First-principles data

DD-PBE0 on HSE06 geometries run on corundum (alumina), Hf_Al–Ge_Al, charge -1, spin 1/2, about C3 symmetry, nucleus: O with 4 Al at 1.81 to 2.02 Å, 4.2 Å from the atom with the most spin, mean of 3 alike (remark: the sign means little, as η is near 1) finished: CQ(¹⁷O) = 2.17 MHz
LAK on r2SCAN geometries run on a-InGaZnO (In:Ga:Zn = 10:1:1), In atom (neighbours O at 2.14, 2.25, 2.25, 2.41 and 2.57 Å; H at 1.75 Å; nearest metal Zn at 3.06 Å; 1.75 Å from the defect) at an O vacancy holding one H (charge -1; as H on metal; the missing O was bonded to 4 In; nearest metals In at 2.0 Å, In at 2.5 Å, In at 2.5 Å, Ga at 2.7 Å and In at 3.2 Å) (remark: such values missed their lab check, which had only other elements; a learned potential made the glass; it may ionize in a larger cell; metals trap two of the electrons, and in HSE06 such forms are almost never as stable as charge +1; includes a lasting rearrangement of the glass) finished: ¹¹⁵In NQCC (C_Q) = -434 MHz, EFG asymmetry parameter η = 0.29
r²SCAN run on a-InGaZnO (In:Ga:Zn = 3:2:1), O atom (neighbours In at 2.09 Å (which has 6 O), In at 2.20 Å (6 O), In at 2.23 Å (6 O), In at 2.53 Å (5 O); 2.5 Å from the defect) at an O vacancy holding two H (charge 0; as two H on metals; the missing O was bonded to 2 In and 1 Ga; nearest metals Ga at 2.0 Å, In at 2.0 Å, In at 2.2 Å, Ga at 3.2 Å and Ga at 3.4 Å) (remark: such values missed their lab check; a learned potential made the glass) finished: ¹⁷O quadrupole coupling C_Q (eQV_zz/h) = 3.55 MHz, EFG asymmetry parameter η = 0.16
HSE run on periclase (magnesium oxide), V_O–N_O, charge +2, spin 1/2, about C2 symmetry, nucleus: O with 6 Mg at 2.07 to 2.17 Å, 2.9 Å from the atom with the most spin, mean of 2 alike finished: ¹⁷O hyperfine coupling (Axx + Ayy + Azz)/3 = -3.74 MHz, A_dip(¹⁷O) (A∥ = A_iso + 2A_dip) = -3.68 MHz, CQ(¹⁷O) = -0.70 MHz, EFG asymmetry parameter η = 0.89, Voronoi atomic spin population ρ = 0.019 electrons, s-orbital spin population in the atom's PAW sphere = 0.001 electrons